Crystal & Space group & Functional & Remark & Result \\
\hline
Cu2PdGeO5 & P-1 & DFT (r2SCAN) & - & largest atomic magnetic moment 0.60 μ_B; energy by which FM order is favored over the best competing order -39 meV per magnetic atom \\
Sr2Cu2IrO5 & Pnnm & DFT (r2SCAN) & - & largest atomic magnetic moment 0.67 μ_B; saturation magnetization 0.00 T; unsigned degree of spin polarisation at E_F 0.00 %; energy by which FM order is favored over the best competing order -20 meV per magnetic atom \\
SrLaMn3Pd9Sb3P4 & P-6 & DFT (r2SCAN) & - & largest atomic magnetic moment 4.13 μ_B; saturation magnetization 0.00 T; unsigned degree of spin polarisation at E_F 0.00 %; energy by which FM order is favored over the best competing order -10 meV per magnetic atom \\
CrFePtCu & P-1 & DFT (r2SCAN) & - & largest atomic magnetic moment 3.19 μ_B; saturation magnetization 0.00 T; unsigned degree of spin polarisation at E_F 0.00 %; energy by which FM order is favored over the best competing order -151.9 meV per magnetic atom \\
LuCuO3 & C2/m & r2SCAN+U & the magnetic order is undecided & largest atomic magnetic moment 0.25 μ_B; saturation magnetization 0.09 T; unsigned degree of spin polarisation at E_F 55 %; energy by which FM order is favored over the best competing order 1 meV per magnetic atom \\
Fr2BiCu3F11 & Cm & r2SCAN+U & the magnetic order is undecided & largest atomic magnetic moment 0.81 μ_B; saturation magnetization 0.04 T; energy by which FM order is favored over the best competing order -8 meV per magnetic atom \\
Cr2Ga7Ge & R-3m & DFT (r2SCAN) & the magnetic order is undecided & largest atomic magnetic moment 0.23 μ_B; saturation magnetization 0.00 T; unsigned degree of spin polarisation at E_F 0.00 %; energy by which FM order is favored over the best competing order -3.3 meV per magnetic atom \\
TiTaO3 & P21 & r2SCAN+U & - & largest atomic magnetic moment 0.65 μ_B; saturation magnetization 0.02 T; unsigned degree of spin polarisation at E_F 4 % \\
Ti3Mn4Ru2Ge3 & I4/mmm & DFT (r2SCAN) & - & largest atomic magnetic moment 3.08 μ_B; saturation magnetization 0.00 T; unsigned degree of spin polarisation at E_F 0.00 % \\
Y2CrZrO6 & P21/c & DFT (r2SCAN) & - & largest atomic magnetic moment 3.03 μ_B; saturation magnetization 0.00 T; energy by which FM order is favored over the best competing order -6 meV per magnetic atom \\
CsFeSiO4 & C2 & DFT (r2SCAN) & - & largest atomic magnetic moment 3.49 μ_B; saturation magnetization 0.00 T; energy by which FM order is favored over the best competing order -430 meV per magnetic atom \\
Cu5FeSc2Ga3AlO13 & P3m1 & r2SCAN+U & - & largest atomic magnetic moment 4.01 μ_B; saturation magnetization 0.00 T; energy by which FM order is favored over the best competing order -9 meV per magnetic atom \\
CrReF7 & P21 & r2SCAN+U+rVV10 & the magnetic order is undecided & largest atomic magnetic moment 2.83 μ_B; saturation magnetization 0.29 T; unsigned degree of spin polarisation at E_F 100 %; energy by which FM order is favored over the best competing order -49.1 meV per magnetic atom \\
BeNiCr2O5 & Pbam & DFT (r2SCAN) & - & largest atomic magnetic moment 2.46 μ_B; saturation magnetization 0.14 T; energy by which FM order is favored over the best competing order -37 meV per magnetic atom \\
Nb3Ag5 & Cmmm & DFT (r2SCAN) & the magnetic order is undecided & largest atomic magnetic moment 0.19 μ_B; saturation magnetization 0.00 T; unsigned degree of spin polarisation at E_F 0.00 %; energy by which FM order is favored over the best competing order -1 meV per magnetic atom \\
Lu2Cu2O7 & Fd-3m & r2SCAN+U & - & largest atomic magnetic moment 0.63 μ_B; saturation magnetization 0.20 T; unsigned degree of spin polarisation at E_F 97 %; energy by which FM order is favored over the best competing order 8 meV per magnetic atom \\